Calculated properties

compound & space group & functional & real permittivity ε′ at 633 nm & imaginary relative permittivity (2nk) at 633 nm \\
\hline
Pt7InGe2Bi2 & I4/mmm, no. 139 & DFT (r2SCAN) & -2.5 & 24 \\
BaB2C2 & P4/mbm, no. 127 & DFT (r2SCAN) & 3.3 & 4.5 \\